{"compound": "MnP-type PdGe", "system": "(110) surface plane, film thickness 9.1 Å", "method": "HISS", "calculated band gap [eV]": 0.00}
{"compound": "NbNi2Al3", "space_group": "P4/mmm, #123", "method": "HSE", "calculated band gap [eV]": 0.00}